DFT results

rhombohedral Pd4Be7Si [R-3m] | DFT-r2SCAN | volume: 10.4 Å³/atom
tetragonal AlBP2 [I-42d] | DFT-HSE06 | computed least direct gap: 1.50 eV | density: 2.66 g/cm³ | energy above competing phases: 176 meV/atom
Sn3As3P [I213] | r²SCAN+rVV10 | shear modulus: 28 GPa | Young's modulus: 69 GPa
Zn4TeS3 [I-42m] | DFT-HSE06 | computed band gap: 2.74 eV
AuIn5Te8 [P-42m] | r²SCAN+rVV10 | density: 6.12 g/cm³ | energy above competing phases: 3 meV/atom | cohesive energy: 3.00 eV/atom
rhombohedral Na4HgP2 [R-3m] | HSE06+D3 | computed band gap: 1.55 eV
trigonal Rb3Au3Zn4 [P-3m1], spin-orbit: if heavy | the bands' velocities (r²SCAN, with PBEsol's spin-orbit correction) | plasma energy in r2SCAN, with any correction for spin-orbit coupling: 4.31 eV
tetragonal Ti4WSiB2 [I4/mcm] | DFT-r2SCAN | density: 6.68 g/cm³ | energy above competing phases: 12 meV/atom | cohesive energy: 6.19 eV/atom | states at Fermi level: 0.77 per eV per atom